First-principles data

Q: What does HSE06+D3(BJ) give for InGeTe$_{3}$ in No. 162?
A: The energy of formation is -0.24 eV per atom.

Q: What does r2SCAN+SOC give for Ag$_{2}$Au$_{2}$Mg$_{3}$ in No. 166 (remark: doubtful: it includes the strain energy of another functional's geometry)?
A: The energy of formation is -0.39 eV per atom.

Task: estimate the DFT (r2SCAN) result for Ti$_{2}$Mg$_{2}$SrO$_{7}$ in No. 8.
Answer: energy of formation -3.20 eV per atom

Task: estimate the SCAN result for V2WSi3Ge3 in C2 (remark: doubtful: it includes the strain energy of another functional's geometry).
Answer: energy of formation -0.20 eV per atom

Task: estimate the r2SCAN+rVV10 result for SnGe$_{5}$ in No. 11 (remark: doubtful: it includes the strain energy of another functional's geometry).
Answer: energy of formation 0.04 eV per atom

Q: What does MACE-MPA-0 (machine-learned potential) give for Sr$_{2}$Ba$_{2}$Se$_{3}$Te in No. 47?
A: The energy of formation is -1.95 eV per atom.

Q: What does DFT (PBEsol) give for WIr$_{3}$ZrHf in No. 160?
A: The energy of formation is -0.64 eV per atom.

Q: What does DFT-LDA give for Bi$_{2}$CaO$_{4}$ in No. 43?
A: The energy of formation is -1.73 eV per atom.

Q: What does hybrid DFT (HSE06) give for MgCa$_{2}$BaSi$_{2}$O$_{8}$ in No. 147?
A: The energy of formation is -3.14 eV per atom.

Task: estimate the DFT (r2SCAN) result for In9GaSn2 in Pmmm (remark: doubtful: it includes the strain energy of another functional's geometry).
Answer: energy of formation 0.05 eV per atom

Task: estimate the DFT (r2SCAN) result for Cu$_{5}$Ni$_{7}$ in No. 25.
Answer: energy of formation 0.04 eV per atom

Task: estimate the DFT (r2SCAN) result for LaBaTe$_{2}$ in No. 166.
Answer: energy of formation -1.95 eV per atom